Simulation summary

r2SCAN predicts that SrGaH₅ (F-43m) (remark: without LO-TO splitting) has a top optical phonon of 1904 cm⁻¹.
rVV10 gives ZrSe₂Br₂ (C2/m) (-3.6% biaxial strain in the (001) plane) (remark: without LO-TO splitting) a top optical phonon of 301 cm⁻¹.
PBEsol predicts that Re₉C₂N (P-62m) has a volume of 12.2 Å³ per atom.
r2SCAN predicts that CaCdSn (P6₃mc) (on the lattice of SrCdSn) has a density of states within about 0.2 eV of the Fermi level of 0.084 states/eV per atom.
GW (G₀W₀@r2SCAN) gives 8H-ZnS (-0.8% biaxial strain in the (11-20) plane) a calculated band gap of 3.65 eV. Measurements on unstrained ZnS (8H, P63mc) find a band gap of 3.83 eV.
PET-OMat-S (machine-learned potential) gives Na₂HgSe₂ (I4/mmm) a volume of 30.6 Å³ per atom.
PET-OMAD-S (machine-learned potential) predicts that VPd₂Au (P4/mmm) has a shear modulus (Hill average) of 64.87 GPa, a Young's modulus (Hill average) of 174.9 GPa, an elastic constant C11 of 310.4 GPa, an elastic constant C12 of 110.4 GPa, an elastic constant C13 of 157.1 GPa and an elastic constant C33 of 259.7 GPa.
PET-OMat-S (machine-learned potential) gives MoCo₅ (P-62m) an elastic constant C44 of 90.43 GPa, a Poisson's ratio (Hill average) of 0.265, a longitudinal speed of sound in a polycrystal of 5.786 km/s, a transverse speed of sound in a polycrystal of 3.270 km/s and an elastic Debye temperature of 483.1 K.
HSE06 gives Li2O (Pnma) (+1.6% uniaxial strain along [100]) a longest distance from O to its first shell of neighbours of 2.099 Å and a mean transverse strain of -0.374 %.
r2SCAN+rVV10 predicts that CoPdNi4 (Cmmm) (+1.5% biaxial strain in the (001) plane) has a net moment of 0.89 μB per atom.
vdW-DF-cx gives NbNi₆Si (P-6m2) (on the lattice of NbNi6Ga) a density of states within about 0.2 eV of the Fermi level of 0.444 states/eV per atom.
r2SCAN predicts that CoPt₂Ni (P2/m) (-1.2% biaxial strain in the (001) plane) has a longest distance from Pt to its first shell of neighbours of 2.703 Å and a strain normal to the (001) plane of 0.789 %.